Task: estimate the DFT (PBEsol) result for the point defect H$_\text{i}$[0] in tetragonal ZrOSe (#129) (24-atom cell, from the pure elements).
Answer: E$_f$ 1.79 eV